formula  symmetry  system  theory  remark  photon energy at which absorption reaches 1 per μm [eV]
CsRbBr6  R-3m  -  r²SCAN with independent particles and HSE06's gap, where absorption reaches 1 per μm  by direct transitions alone, 0.22 eV above the indirect gap  3.33
NaMg₄AlP₄  C2/m  gap: HSE06, wavelength: 450, thickness: 500  r²SCAN with independent particles and HSE06's gap, where absorption reaches 1 per μm  0.37 eV above the gap  1.84